Compound, Space group, System, Theory, Remark, Result, measured
Ta3ReSb12O32, P1, -, r2SCAN, the magnetic order is undecided, magnetic moment per atom 0.04 Bohr magnetons per atom, -
La4Si2PO8Cl, P21, -, r²SCAN+rVV10, -, shear elastic modulus 23 GPa; E-modulus 61 GPa, -
K3Pd8Hg, R3m, -, r2SCAN, -, shear elastic modulus 33 GPa; E-modulus 86 GPa, -
BaCa2Ru2O7, Cmc21, -, r2SCAN, -, bulk modulus 161 GPa, -
ilmenite cadmium titanate, R-3, -, r²SCAN+U, -, shear elastic modulus 57 GPa; E-modulus 153 GPa, "CdTiO3 (perovskite, Pnma): shear modulus 98 GPa (isotropic aggregate value)"
(110) PtZnGe surface, F-43m, -, r²SCAN+rVV10, -, work function 4.68 eV, -
(001) TiNi2Pt surface, P4/mmm, no spin, r2SCAN, -, surface energy 2.57 J/m2, -
CsBiMgTeO6, P312, "(0001) surface, atoms: as cut", r²SCAN+rVV10, -, VBM depth below vacuum (semi-local functional) 2.57 eV; χ (semilocal DFT) -0.71 eV, -
Ba6Mg20In3, Imm2, -, r2SCAN, -, V/N 29.5 Å3/atom, -
Rb2CoTe3O12, P4332, -, r²SCAN+U, the magnetic order is undecided, maximum local magnetic moment 1.03 Bohr magnetons; magnetization 0.05 T; magnetic energy difference ΔE = E_other − E_FM (lowest-energy other order) 0.0 meV per magnetic atom, -
Mn2Fe3As4, P42/m, -, r2SCAN, -, magnetic moment per atom 0.00 Bohr magnetons per atom, -
Cs2K3Mg4F13, I4/mmm, (100) surface, r²SCAN+rVV10, -, ionisation energy 6.57 eV, -
FeNi3, Cmmm, -, r2SCAN, -, formation energy from the elements -0.09 eV/atom, -
InAs, P42/mnm, -, HSE06, -, "calculated smallest direct band-gap energy E_g,dir 0.55 eV; calculated band-gap energy (incl. SOC) 0.43 eV", "InAs (F-43m): band gap 0.35 eV (298 K); InAs (zincblende, F-43m): band gap 0.35 eV (298 K, direct)"
AuAl, P4/nmm, -, r2SCAN, -, V/N 16.8 Å3/atom, -
Ba2Ir, P-3m1, -, r²SCAN+rVV10, -, ρ_calc 6.10 g/cm^3; cohesive energy E_c 4.10 eV/atom; electronic density of states at the Fermi level N(E_F) 0.739 per eV per atom, -
CeNbO4, I41/amd, -, r2SCAN, -, formation energy from the elements -3.31 eV/atom, -
LiAgIn2S4, I-42m, -, r²SCAN+rVV10, -, magnetic moment per atom 0.00 Bohr magnetons per atom, -
Sc2Ga2Al5, P4/mmm, -, r2SCAN, -, ρ_calc 3.87 g/cm^3; formation energy ΔE_cp relative to the most competing phases 26 meV atom⁻¹; cohesive energy E_c 3.94 eV/atom; electronic density of states at the Fermi level N(E_F) 0.34 per eV per atom, -
Sr2Th2FeIr5, C2/m, -, r2SCAN, -, bulk modulus 105 GPa, -
Sr3Lu2Si3O12, Ia-3d, -, HSE06, -, calculated bandgap 5.20 eV, -
Na3CuNb2Sb2O12, R-3, (0001) surface, r2SCAN, -, H2O adsorption energy at a metal or metalloid cation site -0.63 eV; CO adsorption energy at a metal or metalloid cation site -0.20 eV; cation-site adsorption energy of CO relative to that of H2O 0.43 eV, -
Ba7Nb2O12, P2/c, -, HSE06, -, calculated bandgap 4.56 eV, -
(110) Sb3AsO6 surface, P-1, against: water, "band alignment (HSE06, as a correction to r²SCAN+rVV10)", -, "energy difference E_C − E(H⁺/H₂) at pH 7 (HSE06, vacuum scale) 1.55 eV; VBM offset below the O₂/H₂O redox level at pH 7 (HSE06) 0.43 eV; min(HER margin, OER margin) at pH = 7 (HSE06, most stable surface) 0.43 eV", -